Compound; Space group; System; Method; Median free path (heat carriers) [nm]; Median speed (heat carriers) [km/s]; Median lifetime (heat carriers) [ps]
NbBaF7; P21/m; temp. 300 K; r²SCAN; 1.7; 1.8; 1.1
NaLi2Sb; Fm-3m; at 300 K; r²SCAN; 16; 2.2; 7.4
TiYSbO6; P312; temp. 600 K; r²SCAN; 18; 3.3; 4.7
GaCuTeSe; I212121; temp. 300 K; r2SCAN+rVV10; 170; 2.1; 75